tetragonal CeFe2P2(100) [I4/mmm, No. 139] (thickness t = 3.8 Å) was studied in HSE06 (remark: doubtful: it includes the strain energy of another functional's geometry), where its surface energy σ equals 1.74 J/m2.
Within PBEsol, the (0001) surface of Co2Ga2Sn [P-3m1] (14.6 Å film) is found to have a surface energy σ of 1.62 J/m2.
The (101) surface of CaNi4Sn2 [I4/mcm] (5.4 Å film) was studied in CHGNet 0.3.0 (machine-learned potential), where its surface energy σ equals 0.92 J/m2.
Within MS0, the (010) surface of ZrTi2WN2 [Amm2] (3.5 Å film) (remark: doubtful: it includes the strain energy of another functional's geometry) is found to have a surface energy σ of 2.31 J/m2.
Fe$_3$CoNi$_3$(11-20) surface [R3m] (4.9 Å film) was studied in MEAM (force field), where its surface energy σ equals 2.14 J/m2.
Hf$_2$Te$_3$(11-20) surface [R-3] (10.3 Å film) was studied in vdW-DF-cx (remark: doubtful: it includes the strain energy of another functional's geometry), where its surface energy σ equals 0.83 J/m2.
Within PBEsol, Ca$_2$Rh(111) surface [Fm-3m] (11.8 Å film) is found to have a surface energy σ of 0.60 J/m2.
Mg$_4$Au$_3$As(10-10) surface [R-3m] (4.0 Å film) was studied in MS-B86bl (remark: doubtful: it includes the strain energy of another functional's geometry), where its surface energy σ equals 0.82 J/m2.
Within HSE06, the (10-10) surface of IrNi [R-3m] (3.8 Å film) (remark: doubtful: it includes the strain energy of another functional's geometry) is found to have a surface energy σ of 1.98 J/m2.
Within r2SCAN+D3(BJ)+SOC, Al$_5$PAsSb$_3$(010) surface [Imm2] (6.3 Å film) (remark: doubtful: it includes the strain energy of another functional's geometry) is found to have a surface energy σ of 0.88 J/m2.
Within PBEsol, the (110) surface of ScAuAgGa [F-43m] (9.2 Å film) is found to have a surface energy σ of 1.16 J/m2.
Within vdW-DF3-opt1, Rh$_2$Au$_3$Zn$_4$(10-10) surface [P-3m1] (3.7 Å film) (remark: doubtful: it includes the strain energy of another functional's geometry) is found to have a surface energy σ of 1.54 J/m2.
Within HSE06, NiB$_4$(11-20) surface [R-3m] (7.2 Å film) (remark: doubtful: it includes the strain energy of another functional's geometry) is found to have a surface energy σ of 2.51 J/m2.
Within HISS+SOC, BaPd$_2$Sn$_2$(100) surface [P4/nmm] (7.1 Å film) (remark: doubtful: it includes the strain energy of another functional's geometry) is found to have a surface energy σ of 0.80 J/m2.
Within LDA, double perovskite Cs$_2$AgAuCl$_6$(100) surface [I4/mmm] (3.6 Å film) (remark: doubtful: it includes the strain energy of another functional's geometry) is found to have a surface energy σ of 0.26 J/m2.
Within r2SCAN, Mg$_3$Ag$_3$Zn$_2$(100) surface [Immm] (8.3 Å film) is found to have a surface energy σ of 1.04 J/m2.
The (11-20) surface of Ba6Sr8Ni [R-3] (11.3 Å film) was studied in HSE06 (remark: doubtful: it includes the strain energy of another functional's geometry), where its surface energy σ equals 0.35 J/m2.
Within vdW-DF3-opt2, Ba$_8$La(100) surface [I4/mmm] (6.3 Å film) (remark: doubtful: it includes the strain energy of another functional's geometry) is found to have a surface energy σ of 0.46 J/m2.
The (100) surface of Sr2ZnPBi [Cmc21] (8.8 Å film) was studied in r2SCAN, where its surface energy σ equals 0.64 J/m2.
TiNi$_3$Zn$_2$(110) surface [P4/mmm] (7.7 Å film) was studied in WC (remark: doubtful: it includes the strain energy of another functional's geometry), where its surface energy σ equals 2.17 J/m2.
Within PBEsol, La$_3$Y$_2$(10-11) surface [R-3m] (9.3 Å film) is found to have a surface energy σ of 1.03 J/m2.
Sc$_2$Se$_3$(010) surface [P2$_1$/m] (9.5 Å film) was studied in PET-OMat-S (machine-learned potential), where its surface energy σ equals 0.62 J/m2.
Within HSE06, Ti$_3$InN(100) surface [C2/m] (17.7 Å film) (remark: doubtful: it includes the strain energy of another functional's geometry) is found to have a surface energy σ of 1.71 J/m2.
Fe$_2$Ni$_5$(11-20) surface [R-3m] (3.7 Å film) was studied in EAM (force field), where its surface energy σ equals 1.99 J/m2.
PdAgSn$_4$(101) surface [P4/mmm] (11.4 Å film) was studied in HSE06 (remark: doubtful: it includes the strain energy of another functional's geometry), where its surface energy σ equals 0.52 J/m2.
Within r2SCAN, MgLa$_2$N$_2$(101) surface [I4/mmm] (10.8 Å film) is found to have a surface energy σ of 1.12 J/m2.
Y$_2$RhAl$_4$Ge$_2$(100) surface [I4/mmm] (8.3 Å film) was studied in N12 (remark: doubtful: it includes the strain energy of another functional's geometry), where its surface energy σ equals 1.52 J/m2.
Within HSE06, CrPtNi$_3$(010) surface [C2/m] (7.2 Å film) (remark: doubtful: it includes the strain energy of another functional's geometry) is found to have a surface energy σ of 2.31 J/m2.
The (001) surface of Ti6Co5Cu [Immm] (12.5 Å film) was studied in MACE-MPA-0 (machine-learned potential), where its surface energy σ equals 1.88 J/m2.
Within WC, Cs$_2$Ga$_3$(101) surface [I4/mmm] (17.3 Å film) (remark: doubtful: it includes the strain energy of another functional's geometry) is found to have a surface energy σ of 0.15 J/m2.
Within PET-OMat-S (machine-learned potential), CaRhGa$_3$(100) surface [I4mm] (12.6 Å film) is found to have a surface energy σ of 0.79 J/m2.
LaIrGe(11-20) surface [P6$_3$/mmc] (8.5 Å film) was studied in r2SCAN, where its surface energy σ equals 1.23 J/m2.